First-principles data

Calculations on NiFe$_{2}$MnB$_{2}$ (Fmm2) with DFT (LDA) yield a density of electronic states g(E) within roughly 0.4 eV on either side of the Fermi level of 0.864 states/eV per atom, a DOS spin polarization near E$_{F}$ of 3.31 % and a maximum local spin moment of 1.923 Bohr magnetons.
Calculations on GaCa (100) (Cmcm) (5.9 Å thick) with DFT-PBEsol yield a work function φ of 3.03 eV.